Simulation summary

We ran WC on a neutral N interstitial in Pd6CuGa (P4/mmm) (32-atom cell) (remark: doubtful: the cells may differ in a second way, such as a distortion that only some of them made, so their differences needn't come from the stated change) and found that its density of states within about 0.4 eV of the Fermi level is 0.856 states/eV per atom.

When tetragonal MgPt2Ni (No. 123) is calculated with r2SCAN, the density of states within about 0.4 eV of the Fermi level is 0.628 states/eV per atom, the spin polarisation near the Fermi level is -42.20 % and the largest spin moment on one atom is 0.890 μB.